Calculated properties

Compound  Space group  System  Functional  Result
Al1 As4 In3  P-43m  P-on-In substitution (PIn), ordered alloy  HSE06  distance from the P atom to its nearest neighbour, As (charge +2) 2.38 Å; displacement of the P atom from the lattice site (charge +2) 0.02 Å
CuAu-ordered GaAlAs2  P-4m2  P on Al's site, an ordered alloy  r2SCAN  distance from the P atom to its nearest neighbour, As (charge 0) 2.35 Å; displacement of the P atom from the lattice site (charge 0) 1.35 Å; distance from the P atom to its nearest neighbour, As (charge -1) 2.31 Å; displacement of the P atom from the lattice site (charge -1) 1.38 Å
zincblende gallium arsenide  F-43m  P-on-Ga substitution (PGa)  DD-RSH-CAM  distance from the P atom to its nearest neighbour, As (charge +2) 2.38 Å; displacement of the P atom from the lattice site (charge +2) 0.01 Å; distance from the P atom to its nearest neighbour, As (charge 0) 2.41 Å; displacement of the P atom from the lattice site (charge 0) 0.20 Å
As1 Ge1 Se1  Pnna  P interstitial (P_{i})  DD-RSH-CAM  distance from the P atom to its nearest neighbour, As (charge +1) 2.33 Å; distance from the P atom to its nearest neighbour, Se (charge 0) 2.24 Å; distance from the P atom to its nearest neighbour, Se (charge -1) 2.22 Å
c-boron arsenide  -  P-on-B substitution (PB)  DD-RSH-CAM  distance from the P atom to its nearest neighbour, As (charge +2) 2.28 Å; displacement of the P atom from the lattice site (charge +2) 0.04 Å; distance from the P atom to its nearest neighbour, As (charge +1) 2.29 Å; displacement of the P atom from the lattice site (charge +1) 0.06 Å; distance from the P atom to its nearest neighbour, As (charge 0) 2.29 Å; displacement of the P atom from the lattice site (charge 0) 0.14 Å
zincblende aluminum arsenide  F-43m  P-on-Al substitution (PAl)  DD-RSH-CAM  distance from the P atom to its nearest neighbour, As (charge +2) 2.38 Å; displacement of the P atom from the lattice site (charge +2) 0.02 Å; distance from the P atom to its nearest neighbour, As (charge +1) 2.41 Å; displacement of the P atom from the lattice site (charge +1) 0.03 Å; distance from the P atom to its nearest neighbour, As (charge 0) 2.43 Å; displacement of the P atom from the lattice site (charge 0) 0.13 Å